Ba3Sc2O7 in I4/mmm was studied in r2SCAN, where its N(E) within ~0.4 eV of E_F equals 0.949 states/eV per atom.
TiNi4P2(001) surface in P42/mnm (film 8.8 angstroms in thickness) was studied in LDA, where its N(E) within ~0.2 eV of E_F equals 0.871 states/eV per atom.
Within EAM (force field), Co2Cu2Al(001) surface in I4/mmm (film 14.2 angstroms in thickness) is found to have a surface energy of 1.57 J/m^2.
Within MACE-MPA-0 (machine-learned potential), Bi substituting for Se in Cu3NbSeTe3 in R3m (1 in 4) is found to have a substitution energy E_sub of 2.06 eV.
S substituting for O (site 1 of 2) in Mg3WO6 in R-3 (8.33% S) was studied in HSE06, where its c lattice constant equals 10.51 Å, its average distance from the impurity site to the 4 nearest atoms equals 2.426 Å and its relative variation of the volume per atom equals 10.04 %.
Within PBEsol, Fe5Pt2PdNi2 in P4/mmm is found to have a net magnetization of 1.62 Bohr magnetons per atom.
Within r2SCAN, Zr substituting for Ta in LiBa3Ta2O9 in P-3m1 (1 in 6) is found to have a N(E) within ~0.4 eV of E_F of 0.691 states/eV per atom.
Pd6CoAl2 in Fmmm was studied in PET-OMat-S (machine-learned potential), where its average volume per atom equals 14.5 A^3/atom.
Within HSEsol, a film with its surfaces parallel to the (101) planes of Rh5Al (around 11 Å thick, {331} surface in the parent cubic setting, substitutional Co on the outermost Rh sites) is found to have a calculated band-gap energy of 0.00 eV.
Within mBEEF, V(Y)× in YMnGeO5 in P-1 (32-atom supercell) is found to have a net μ_spin per cell of 1 μ_B and a largest on-site spin moment of 3.302 μ_B.
Cu substituting for B in c-BP (3.7% Cu) was studied in PBEsol, where its calculated max. energy gap near E_F equals 0.471 eV and its calculated energy of the lowest unoccupied state relative to the highest occupied state equals 0.000 eV. Experiment gives undoped BP (adamantine, F-43m) a band gap of 2.0 eV (300 K).
Within r2SCAN, RaAgSF(100) surface in P4/nmm (film 8.6 angstroms in thickness) is found to have a surface energy of 0.58 J/m^2.
Within HSE06, V(Sc)× in ScPdNi4 in F-43m (24-atom supercell) is found to have a N(E) within ~0.4 eV of E_F of 0.716 states/eV per atom.
Zr3Ti2Sb3 in P63/mcm was studied in OFR2, where its N(E) within ~0.4 eV of E_F equals 0.894 states/eV per atom.
Within MS0, Cd(Y) (site 1 of 3) in B-type Y2O3 (on 1 of 18 sublattice sites) (remark: doubtful: it includes the strain energy of another functional's geometry) is found to have a substitution energy E_sub of 8.41 eV.
Mn(Cu) in Ta4CuGa in I422 (on 1 of 4 sublattice sites) was studied in r2SCAN+rVV10, where its N(E) within ~0.4 eV of E_F equals 0.715 states/eV per atom.
Ti2RuNiSb2(110) surface in I-42d (film 4.2 angstroms in thickness) was studied in HISS, where its calculated lowest direct bandgap equals 0.946 eV.
AgCu2Al(001) surface in Pmmn (film 14.0 angstroms in thickness) was studied in r2SCAN+SOC, where its work function Φ equals 4.35 eV.
In substituting for Hf (next to 6 S) in a sheet of Hf2SnS5Se (1 in 6) was studied in HSE06 (remark: doubtful), where its work function Φ equals 6.98 eV.
Within r2SCAN, ordered Sn0.5Ge0.25Si0.25O2 in C2 is found to have an electron band mass of 0.47 mₑ.
Within HSE06, a neutral Si vacancy in YSiO in R-3m (24-atom cell, from the pure elements) (remark: doubtful: it includes the strain energy of another functional's geometry) is found to have an E_f of 2.44 eV.
Within GAM, AuAg5(10-10) surface in P-62m (film 8.6 angstroms in thickness) is found to have a N(E) within ~0.2 eV of E_F of 0.358 states/eV per atom.
Within LDA, a nanosheet of SnAsSe3 in P63mc (2-layer stack) (remark: doubtful) is found to have a work function Φ of 5.08 eV.
Within PBEsol, Cr3Rh5 in Amm2 (remark: doubtful) is found to have a compression modulus of 265 GPa.